With HSE06, we obtain for a Hf-site vacancy in m-HfO2 (charge +1, spin 1/2, about C1 symmetry, nucleus: Hf with 7 O at 2.01 to 2.36 Å, 2.1 Å from the atom with the most spin) (remark: a lower, rearranged state exists; the state is in doubt; the isotropic part lacks core polarization) an A_iso(¹⁷⁷Hf) of -33.8 MHz and a ¹⁷⁷Hf dipolar HFC A_dip (A∥ = A_iso + 2A_dip) of 1.01 MHz.